We ran HSE06-D3(BJ)//r²SCAN+rVV10 on the etch step (*Si)2(*SiH)GeH + F2(g) → (*Si)2GeHF + *SiHF (F2 breaking the Ge-Si dimer bond; Ge in place of the reacting Si atom) on Si(100)-(2×1):H with one H on each dimer atom (1.18 nm² cell) (remark: not checked against measurements) and found that its ΔE from the separated reactants to the product is -6.84 eV and its ΔE_rxn (separated reactants → product, most favourable site found) is -6.99 eV. When an O atom (bonded to 4 In; 3.73 Å from the defect) at an O vacancy (charge 0; the missing O was bonded to 3 In and 1 Ga; nearest metals In at 1.8 Å, Ga at 1.9 Å, In at 2.6 Å, In at 3.4 Å and In at 3.6 Å) in amorphous multicomponent oxide with In, Ga and Zn cations in a mole ratio of 2:1:1 is calculated with HSE06 on r²SCAN geometries (remark: such values missed their lab check; a learned potential made the glass), the ¹⁷O quadrupolar coupling constant C_Q is 1.53 MHz. When AlN:B (8.33 cat%), layered hexagonal structure with the layers fixed flat (clamped to the wurtzite phase's (0001) plane at +1% biaxial strain, one quasi-random Al44B4N48 cell) is calculated with HSE06 on r²SCAN+rVV10 geometries (remark: this method missed its lab check), the theoretical band gap (counting any defect levels) is 4.77 eV. When the band of the Si-O stretch of OH bonded to Si (mixed with the motion of the slab's own bonds; the lower in wavenumber of 2 such; one mode per cell) at the reacting site after the step O-H* + SiMe2(NMe2)2 → O-SiMe2(NMe2)* + HNMe2 on α-cristobalite SiO2(101) surface with 4.9 single silanol groups per nm² (1.6 nm² cell) is calculated with r²SCAN+rVV10 (remark: the product may have lower forms), the average length of the bonds undergoing the stretching vibration is 1.632 Å, the bond-projected interatomic force constant in Cartesian coordinates is 25.5 eV/Å² and the relative contribution of the named vibration to the band is 78 %.